{"formula": "SiCl2I2* -> SiClI2* + Cl* on PtSi(011) with Si termination, in the b < a < c setting", "xc": "r2SCAN+rVV10//rev-vdW-DF2", "remark": "the same calculation in rev-vdW-DF2 missed its lab check; a pose with a barely broken bond is lower; further bonds break past the saddle", "activation barrier from the adsorbed reactant [eV]": 0.36}
{"formula": "CH2OH* -> HCHO* + H* on IrSi(011) with Si termination, in the b < a < c setting", "xc": "rev-vdW-DF2", "remark": "this method missed its lab check", "activation barrier from the adsorbed reactant [eV]": 0.45}
{"formula": "CCHCHCC* → CCHCHC* + C* on Ru(0001)", "xc": "optB88-vdW//rev-vdW-DF2", "remark": "the same calculation in rev-vdW-DF2 missed its lab check", "activation barrier from the adsorbed reactant [eV]": 1.15}
{"formula": "surface step SiI3OC(CH3)(CHC(CH3)(O))* → SiI2OC(CH3)(CHC(CH3)(O))* + I* on the Si-terminated CoSi2(111) surface", "xc": "optB88-vdW//rev-vdW-DF2", "remark": "the same calculation in rev-vdW-DF2 missed its lab check; a lower, chelated state may have been missed", "activation barrier from the adsorbed reactant [eV]": 0.49}
{"formula": "elementary step Mo(NH3)Br2* → Mo(NH3)Br* + Br* on β-Mo2N(001) (Mo/N termination)", "xc": "RPBE//rev-vdW-DF2", "activation barrier from the adsorbed reactant [eV]": 0.59}
{"formula": "reaction Rh(cod)* → Rh(cyclo[CH2CH2CHCHCH2CHCHCH])* + H* on Rh(111) precovered with 4.0 N per nm²", "case": "1.01 nm² cell, cod: 1,5-cyclooctadiene", "xc": "optB88-vdW//rev-vdW-DF2", "remark": "the same calculation in rev-vdW-DF2 missed its lab check on clean surfaces' barriers; the barrier may be too low, as DFT didn't follow the whole path", "activation barrier from the adsorbed reactant [eV]": 1.18, "reverse activation barrier from the separately adsorbed products [eV]": 0.56, "energy of the transition state less that on the clean surface, both relative to the gas [eV]": -0.18}
{"formula": "Al(CH3)Cl2* dissociation to AlCl2* + CH3* on Al3Ta(110)-Al", "xc": "rev-vdW-DF2", "remark": "this method missed its lab check; the saddle has no imaginary mode on a rigid slab", "activation barrier from the adsorbed reactant [eV]": 0.84, "energy of the transition state relative to the gas-phase reactant [eV]": -1.17}
{"formula": "the reaction MoO2Br2* → MoOBr2* + O* on Mo(110) precovered with 10.7 Si per nm²", "case": "1.12 nm² cell", "xc": "optB88-vdW//rev-vdW-DF2", "remark": "the same calculation in rev-vdW-DF2 missed its lab check on clean surfaces' barriers; an adsorbed state may be short-lived; the barrier may be far too high, as the path may not begin at the reactant's lowest pose; only an estimate, as no saddle converged", "activation barrier from the adsorbed reactant [eV]": 0.83}
{"formula": "scission of surface-bound CH3CH(CH3)NC(CH3)NC(CH)CH3 into surface-bound CH3CH(CH3)NCCH3 and CH3C(CH)N on the Al/Ni termination of NiAl(110)", "xc": "RPBE//rev-vdW-DF2", "activation barrier from the adsorbed reactant [eV]": 1.27}
{"formula": "the reaction Rh(CO)* → Rh* + CO* on Al/Rh-terminated RhAl(110)", "xc": "rev-vdW-DF2", "remark": "this method missed its lab check", "activation barrier from the adsorbed reactant [eV]": 0.42}
{"formula": "scission of surface-bound Al(CH3)3Cl into surface-bound Al(CH3)2Cl and CH3 on the Al/Ir termination of IrAl(110)", "xc": "optB88-vdW//rev-vdW-DF2", "remark": "the same calculation in rev-vdW-DF2 missed its lab check", "activation barrier from the adsorbed reactant [eV]": 0.06}
{"formula": "CH3N(CH)CH3* → CH3N(CH)CH2* + H* on Ir(111)", "xc": "rev-vdW-DF2", "remark": "this method missed its lab check", "activation barrier from the adsorbed reactant [eV]": 0.86}
{"formula": "surface reaction CHCHCHCC(ad) → CHCHCH(ad) + C2(ad) on Si-terminated MoSi2(10-11) (hexagonal phase)", "xc": "r2SCAN+rVV10//rev-vdW-DF2", "remark": "the same calculation in rev-vdW-DF2 missed its lab check", "activation barrier from the adsorbed reactant [eV]": 2.38}
{"formula": "*Ti(NH2)Cl → *Ti(NH)Cl + *H on the N/Ti-terminated TiN(100) facet", "xc": "rev-vdW-DF2", "remark": "this method missed its lab check; the barrier may be too low, as DFT didn't follow the whole path", "activation barrier from the adsorbed reactant [eV]": 0.79}
{"formula": "the reaction Al(CH3CH(CH2)CH3)2(CH3CH(CH3)O)* → Al(CH3CH(CH2)CH3)(CH3CH(CH3)O)* + CH3CH(CH2)CH3* on Al-terminated γ-TiAl(110)", "xc": "r2SCAN+rVV10//rev-vdW-DF2", "remark": "the same calculation in rev-vdW-DF2 missed its lab check; the slab's lower magnetic state isn't used", "activation barrier from the adsorbed reactant [eV]": 0.11, "energy of the transition state relative to the gas-phase reactant [eV]": -2.16}
{"formula": "H2(ads) → 2 H(ads) on Co(0001)", "xc": "r2SCAN+rVV10//rev-vdW-DF2", "remark": "the same calculation in rev-vdW-DF2 missed its lab check; a stray imaginary mode, so a lower structure may lie near; it probably has a faster way to split; DFT didn't follow the whole path", "activation barrier from the adsorbed reactant [eV]": 0.31, "energy of the transition state relative to the gas-phase reactant [eV]": -0.04}
{"formula": "scission of surface-bound CH3C(CH2)NC(CH3)N into surface-bound CH3C(CH2)N and CH3CN on Cu(111)", "xc": "r2SCAN+rVV10//rev-vdW-DF2", "remark": "the same calculation in rev-vdW-DF2 missed its lab check", "activation barrier from the adsorbed reactant [eV]": 1.05}
{"formula": "AlH3Br_ads → AlH2Br_ads + H_ads on aluminum-terminated Al3Ti(110)", "xc": "r2SCAN+rVV10//rev-vdW-DF2", "remark": "the same calculation in rev-vdW-DF2 missed its lab check", "activation barrier from the adsorbed reactant [eV]": 0.13}
{"formula": "scission of surface-bound W(C2H4)Cl4 into surface-bound WCl4 and C2H4 on W(110)", "xc": "r2SCAN+rVV10//rev-vdW-DF2", "remark": "the same calculation in rev-vdW-DF2 missed its lab check", "activation barrier from the adsorbed reactant [eV]": 0.66}
{"formula": "CH3OH* → CH3O* + H* on Pt(111)", "xc": "r2SCAN+rVV10//rev-vdW-DF2", "remark": "the same calculation in rev-vdW-DF2 missed its lab check", "activation barrier from the adsorbed reactant [eV]": 0.82, "energy of the transition state relative to the gas-phase reactant [eV]": 0.08}
{"formula": "reaction Sc(acac)2* → Sc(acac)* + acac* on Al/Sc-terminated Al3Sc(111)", "case": "acac: acetylacetonate", "xc": "RPBE//rev-vdW-DF2", "remark": "an earlier saddle may be higher", "activation barrier from the adsorbed reactant [eV]": 0.06}
{"formula": "bond cleavage in CH3CCH2* yielding CH2CCH2* + H* on ε-TaN(10-11) terminated by N atoms", "xc": "optB88-vdW//rev-vdW-DF2", "remark": "the same calculation in rev-vdW-DF2 missed its lab check", "activation barrier from the adsorbed reactant [eV]": 0.37}
{"formula": "the reaction N2* → 2 N* on Co/Si-terminated CoSi(100) precovered with 15.4 Si per nm²", "case": "1.17 nm² cell", "xc": "rev-vdW-DF2", "remark": "this method missed its lab check on clean surfaces' barriers; the surface itself rearranges", "activation barrier from the adsorbed reactant [eV]": 0.76, "reverse activation barrier from the separately adsorbed products [eV]": 3.34, "energy of the transition state relative to the gas-phase reactant [eV]": 0.63}
{"formula": "the reaction SiI* → I* + Si* on Si-terminated C54-TiSi2(111)", "xc": "optB88-vdW//rev-vdW-DF2", "remark": "the same calculation in rev-vdW-DF2 missed its lab check; the saddle is mainly another motion than the bond's breaking", "activation barrier from the adsorbed reactant [eV]": 0.37}